DFT results

Formula  Symmetry  Method  Formation energy [eV per atom]
Zr2PtSe3STe2  No. 8  PET-OMat-S+D3(BJ) (machine-learned potential)  -0.87
Cu2In2SnSb  No. 115  hybrid DFT (HSE06)  0.00
Na3AuI2  No. 139  r2SCAN+D3(BJ)  -1.13
W2NiPt  No. 47  DFT (r2SCAN)  -0.04